Computed values

ArTl2SiF6 (I4/mmm) / r²SCAN / formation energy -2.56 eV/atom
Pt3Hf2Sc3 (P6_3/mcm) / r²SCAN / formation energy -1.02 eV/atom
Au5CsS4 (P2/m) / HSEsol / formation energy -0.29 eV/atom
RhPdKF6 (P4mm) / r²SCAN / formation energy -1.89 eV/atom
Ru2GeSi (P2_1) / r²SCAN / formation energy -0.45 eV/atom
AuLiI2 (P3_221) / r2SCAN+rVV10 / formation energy -0.67 eV/atom
Pb2K2Si2O7 (P-3m1) / r²SCAN / formation energy -2.33 eV/atom
RaSrSnO4 (C2/m) / r²SCAN / formation energy -2.54 eV/atom
Pt2CdMgO6 (R3) / r²SCAN / formation energy -1.22 eV/atom
Be2PN3 (Imm2) / GGA-PBE / formation energy -0.96 eV/atom
HfNi4Si2 (P42/mnm) / r²SCAN / formation energy -0.64 eV/atom
MnKBr2Cl2 (R3) / GGA-PBE / formation energy -1.20 eV/atom
Na3As-type tripotassium arsenide (P6_3/mmc) / HSE / formation energy -0.36 eV/atom; vs experiment: formation enthalpy -186.2 kJ/mol (298 K)
Hg4KSb3 (R-3m) / r²SCAN / formation energy -0.08 eV/atom
cubic perovskite TlMnCl3 (Pm-3m) / HSE06+D3 / formation energy -1.57 eV/atom
RhLaTe (Pnma) / GGA-PBE / formation energy -1.13 eV/atom
CaSiB2O6 (Ibam) / GGA-PBE / formation energy -2.65 eV/atom
PbCs2O3 (Cmcm) / r2SCAN+rVV10 / formation energy -1.42 eV/atom
MoBe2ZnN4 (I-4) / r2SCANh / formation energy -0.68 eV/atom
CuRb2Sb (Cmcm) / HSE / formation energy -0.38 eV/atom
Mg(OH)2·H2O (C2) / r2SCAN+rVV10 / formation energy -1.55 eV/atom
SnTl2Te2 (P-3m1) / r2SCAN+rVV10 / formation energy -0.28 eV/atom
SrCs4Cl6 (R-3c) / r2SCAN+rVV10 / formation energy -2.50 eV/atom
FeCu3Ba4O8 (P4_2/mmc) / r2SCAN+U / formation energy -2.05 eV/atom